IGZO [R3m], Pt_i | r2SCAN | nearest-neighbour distance dNN of Pt (neighbour: O), charge +4: 2.04 angstrom | nearest-neighbour distance dNN of Pt (neighbour: O), charge +2: 2.01 angstrom
B-ditantalum pentoxide, Pt_Ta | HSE06 | nearest-neighbour distance dNN of Pt (neighbour: O), charge +3: 1.83 angstrom | Δr(Pt) from the lattice site, q = +3: 0.23 angstrom | nearest-neighbour distance dNN of Pt (neighbour: O), charge +2: 1.91 angstrom | Δr(Pt) from the lattice site, q = +2: 0.17 angstrom | nearest-neighbour distance dNN of Pt (neighbour: O), charge 0: 1.89 angstrom | Δr(Pt) from the lattice site, q = 0: 0.17 angstrom
MgO [Fm-3m], interstitial Pt | DD-RSH-CAM | nearest-neighbour distance dNN of Pt (neighbour: O), charge +2: 1.93 angstrom | nearest-neighbour distance dNN of Pt (neighbour: O), charge +1: 1.94 angstrom | nearest-neighbour distance dNN of Pt (neighbour: O), charge 0: 1.95 angstrom
beta-gallium sesquioxide, Pt_i | DD-RSH-CAM (remark: this charge state isn't settled) | nearest-neighbour distance dNN of Pt (neighbour: O), charge +5: 1.91 angstrom | nearest-neighbour distance dNN of Pt (neighbour: O), charge +4: 1.96 angstrom | nearest-neighbour distance dNN of Pt (neighbour: O), charge +2: 1.94 angstrom | nearest-neighbour distance dNN of Pt (neighbour: O), charge 0: 1.95 angstrom
A-type lanthanum sesquioxide, Pt_i | HSE06 | nearest-neighbour distance dNN of Pt (neighbour: O), charge +4: 2.06 angstrom | nearest-neighbour distance dNN of Pt (neighbour: O), charge +2: 2.00 angstrom | nearest-neighbour distance dNN of Pt (neighbour: O), charge 0: 2.03 angstrom
rhombohedral lanthanum aluminium oxide [R-3c], Pt_Al | r2SCAN (remark: this charge state isn't settled) | nearest-neighbour distance dNN of Pt (neighbour: O), charge 0: 2.01 angstrom | Δr(Pt) from the lattice site, q = 0: 0.00 angstrom | nearest-neighbour distance dNN of Pt (neighbour: O), charge -3: 1.95 angstrom | Δr(Pt) from the lattice site, q = -3: 1.05 angstrom